DFT results

Compound & Space group & System & Functional & Result \\
\hline
Fe6Co & R-3 & (11-20) surface, 10.5 Å film & DFT (PBEsol) & electronic DOS in a window of about ±0.2 eV centered on the Fermi energy 0.974 states/eV per atom; near-E$_{F}$ spin polarization -6.86 %; maximum spin magnetic moment on a single atom 2.746 μ_B \\
Ba3MgAg2 & P4/mmm & - & HSE06 hybrid DFT & electronic DOS in a window of about ±0.2 eV centered on the Fermi energy 0.900 states/eV per atom \\
SnMoTi(110) slab & No. 139 & 6.7 Å film & r²SCAN+D3(BJ) & electronic DOS in a window of about ±0.2 eV centered on the Fermi energy 0.989 states/eV per atom \\
IrGe$_{2}$(110) slab & No. 225 & 16.7 Å film & r2SCAN meta-GGA & electronic DOS in a window of about ±0.2 eV centered on the Fermi energy 0.398 states/eV per atom \\